Calculated properties

With r²SCAN+rVV10, we obtain for the band of the bend of OH bonded to Si (mixed with the Si-O stretch of OH bonded to Si; the lower in wavenumber of 2 such; one mode per cell) at the reacting site before the step O-HfCl3* + tBuOH → O-HfCl2(OtBu)* + HCl (earlier: HfCl4 binds at O-H and loses Cl as HCl) on α-cristobalite SiO2(101) with 4.9 single silanols per nm² (1.6 nm² cell) (remark: not checked against measurements) an infrared band strength per cell for out-of-plane polarisation of 98 km/mol.